Hf2ZnC (11-20) [R-3m], 8.1 Å thick film by SG4 => near-Fermi-level density of states (DOS, window half-width ≈ 0.2 eV) 0.693 states/eV per atom
MoPtNi2 [I-4m2] by DFT (r2SCAN) => unit cell dimension a 3.644 Å, lattice constant c 7.728 Å, crystal density 13.22 g/cm³, average nearest-neighbor distance ⟨dNN⟩ 2.577 Å, shortest interatomic distance 2.577 Å
magnesium boronitride [P4/mmm], P_{B} defect, 1 of 8 replaced by DFT (r2SCAN) => theoretical maximum gap around the Fermi energy 0.844 eV, theoretical HOMO-LUMO gap 0.000 eV
IrCo3Ag3Cu [P-4m2], neutral Cu-on-Ir antisite, 32-atom cell, from the pure elements by SevenNet-l3i5 (machine-learned potential) => energy of formation -1.07 eV
Ta2WCu (110) [P4/mmm], 6.9 Å thick film by DFT (r2SCAN) => workfunction 4.79 eV
Zr3Ti3Sn2Si [P-62m], Mo_{Zr} defect, 1 of 9 replaced by HSE12s => near-Fermi-level density of states (DOS, window half-width ≈ 0.4 eV) 0.379 states/eV per atom
CsHSe (110) [P2_1/m], 10.8 Å thick film by MACE-MPA-0 (machine-learned potential) => surface formation energy 0.10 J/m^2
Ba2MgAu [P4/mmm], (110) surface, 5.7 Å film by DFT-PBEsol => theoretical energy gap 0.00 eV
V5Co8 [R-3m], (10-11) surface, 3.9 Å film by DFT (r2SCAN) (remark: doubtful) => net spin moment 0.63 μB per atom
Al3B3P4As2 [Cm], Cd_{Al} defect (site 1 of 3), 1 of 6 replaced by hybrid DFT (HSE06) => theoretical HOMO-LUMO gap 0.000 eV
B2 CaCd by DFT (r2SCAN) => volume per atom 27.8 Å³ per atom
ordered CsMgZn3As1.5P1.5 [C2] by SevenNet-l3i5 (machine-learned potential) => maximum zone-centre phonon frequency ω_max of the modelled cell 303.2 1/cm, mixing energy relative to CsMgZn3As3 and CsMgZn3P3 in the Pmm2 structure -2.758 meV atom⁻¹
Ni3Si4 [R-3m], Sn_{Si} defect (6-fold site), 1 of 16 replaced by r2SCAN+rVV10 => near-Fermi-level density of states (DOS, window half-width ≈ 0.4 eV) 0.295 states/eV per atom
Cd2Hg3Zn3Te8 [P-4], Ga substituting for Zn (site 2 of 2), 1 in 6 by hybrid DFT (HSE06) (remark: doubtful: it includes the strain energy of another functional's geometry) => substitution energy E_sub 1.28 eV
PdNi3 (010) [C2/m], 7.7 Å thick film by PET-OMat-S (machine-learned potential) => surface formation energy 2.02 J/m^2
Ge6Si5C [Cm] by DFT-PBEsol => near-Fermi-level density of states (DOS, window half-width ≈ 0.4 eV) 0.100 states/eV per atom
Nb4W3 [P1], neutral W vacancy (next to 9 Nb and 5 W), 35-atom cell by hybrid DFT (HSE06) => near-Fermi-level density of states (DOS, window half-width ≈ 0.4 eV) 0.688 states/eV per atom
YRuRh2C [Cmmm], Ir_{Rh} defect, 1 of 12 replaced by DFT (r2SCAN) => substitution energy E_sub 0.22 eV
Pt3Te2 (0001) [R32], 10.6 Å thick film by SCAN+rVV10 => theoretical energy gap 0.00 eV
Zn6Te5Se [I222] by DFT-PBEsol => median optical transition energy 3.480 eV, mixing energy relative to ZnTe and ZnSe in the P6422 structure 8.042 meV atom⁻¹
3R-copper(I) aluminate, Fe_{Cu} defect, x_Fe = 14.3% by r2SCAN+rVV10 => net spin magnetic moment per cell 3 μB, largest atomic spin magnetic moment 2.811 μB
Mg4Rh2PtAu (10-10) [R-3m], 5.1 Å thick film by hybrid DFT (HSE06) => workfunction 3.89 eV
CuSnSb2 [I-42d], neutral V_{Cu} defect, relative to the pure elements, supercell of 32 atoms by DFT (r2SCAN) => energy of formation 0.83 eV
Ca2BiSbO6 [R-3], S_{O} defect, x_S = 16.7% by HISS => theoretical maximum gap around the Fermi energy 3.843 eV, theoretical HOMO-LUMO gap 3.843 eV
ZrPdIn5 [P4/mmm] by hybrid DFT (HSE06) => near-Fermi-level density of states (DOS, window half-width ≈ 0.4 eV) 0.396 states/eV per atom
NbRu3Ge2 (101) [P4/mmm], 11.4 Å thick film by vdW-DF-cx => workfunction 4.65 eV
LaAuAl3Ga3 [P4mm] by PET-OMAD-S (machine-learned potential) => transverse acoustic velocity vT in polycrystalline form 1.834 km s⁻¹, Debye temperature from elastic wave velocities 228.9 K
BaCu2AgIn [I4mm] by PET-OMat-S (machine-learned potential) => maximum zone-centre phonon frequency ω_max of the modelled cell 169.2 1/cm
TlIn4I5 [R-3m], neutral In_{I} defect (site 1 of 3), 30-atom simulation cell by hybrid DFT (HSE06) => theoretical maximum gap around the Fermi energy 0.657 eV, theoretical HOMO-LUMO gap 0.029 eV, net spin magnetic moment per cell 2 μB, largest atomic spin magnetic moment 0.262 μB
TaRu2In (110) [Fm-3m], 4.5 Å thick film by BEEF-vdW (remark: doubtful) => near-Fermi-level density of states (DOS, window half-width ≈ 0.2 eV) 1.052 states/eV per atom
SrScAs [I4/mmm] by MACE-MPA-0 (machine-learned potential) => softest optical mode frequency at q = 0 (negative if unstable) 69.75 1/cm
B1 cadmium(II) oxide, C_{O} defect, 1 of 16 replaced by DFT-PBEsol (remark: doubtful: the average over energy may be far from the value at the Fermi level itself, and can even change the other way) => near-Fermi-level density of states (DOS, window half-width ≈ 0.4 eV) 0.257 states/eV per atom